Calculated properties

Ti5Co4Zn in P4/mmm, #123
functional: DFT-r2SCAN
ΔHf: -0.36 eV atom⁻¹

Rb2Hg3Cl8 in C2/m, #12
functional: r²SCAN+rVV10
ΔHf: -1.29 eV atom⁻¹

BaCa2Pt2 in I4/mmm, #139
functional: DFT-r2SCAN
ΔHf: -0.81 eV atom⁻¹

Ca3Mg7Ir4 in C2/m, #12
functional: DFT-r2SCAN
ΔHf: -0.33 eV atom⁻¹

Pd5PtSb2 in Pbam
functional: DFT-r2SCAN
ΔHf: -0.32 eV atom⁻¹

TiW8 in I4/mmm, #139
functional: DFT-r2SCAN
ΔHf: -0.06 eV atom⁻¹

ScGa2Al in P4/mmm, #123
functional: DFT-r2SCAN
ΔHf: -0.50 eV atom⁻¹

Mg2ZrRh3 in P-3m1
functional: DFT-r2SCAN
ΔHf: -0.76 eV atom⁻¹

ThIr3B2 in P6/mmm
functional: DFT-r2SCAN
ΔHf: -0.75 eV atom⁻¹

Na3ScCr2O6 in C2/m
functional: r²SCAN+U
ΔHf: -2.56 eV atom⁻¹

TlBaPSe4 in P21/m, #11
functional: r²SCAN+rVV10
ΔHf: -0.96 eV atom⁻¹

Hf6NiAl2 in P-62m, #189
functional: DFT-r2SCAN
ΔHf: -0.37 eV atom⁻¹

UPdCu4 in F-43m, #216
functional: DFT-r2SCAN
ΔHf: -0.16 eV atom⁻¹

TlInGa2Br8 in I-4m2, #119
functional: r²SCAN+rVV10
ΔHf: -0.91 eV atom⁻¹

BeAlH5 in C2/c, #15
functional: DFT-r2SCAN
ΔHf: -0.06 eV atom⁻¹

Hf2Ni9Ga in P4/mmm, #123
functional: DFT-r2SCAN
ΔHf: -0.42 eV atom⁻¹

SrCoWO6 in C2, #5
functional: r²SCAN+U
ΔHf: -2.10 eV atom⁻¹

SrCuSi in P-6m2
functional: DFT-r2SCAN
ΔHf: -0.38 eV atom⁻¹

ScPd2Ga3 in P6/mmm, #191
functional: DFT-r2SCAN
ΔHf: -0.67 eV atom⁻¹

K7SrGd2B15O30 in R32
functional: DFT-r2SCAN
ΔHf: -2.72 eV atom⁻¹

NiPt8Cu2 in C2/m, #12
functional: DFT-r2SCAN
ΔHf: -0.10 eV atom⁻¹

La4CuAu3 in Pmm2, #25
functional: DFT-r2SCAN
ΔHf: -0.71 eV atom⁻¹

Nd(NO3)(SO4)·3H2O in P21/m, #11
functional: r²SCAN+rVV10
ΔHf: -1.48 eV atom⁻¹

Zr2B in C2/m, #12
functional: DFT-r2SCAN
ΔHf: -0.44 eV atom⁻¹